thermal atomic layer deposition of Mo on Mo(321) from MoCl5 and B2H6, with MoCl5 dosed first, doses: 10 Pa for 2 s then 100 Pa for 10 s, with 5 s purges by a mean-field microkinetic model on r2SCAN+rVV10//rev-vdW-DF2 (worse than guessing on published processes) (remark: this model missed its lab check; every site acts as a step edge in the model; saturation is unsure, as dense layers rebuild the surface; self-limited growth) => net Mo growth per cycle (300 °C) 5.0 atoms/nm², net Mo growth per cycle (400 °C) 5.8 atoms/nm²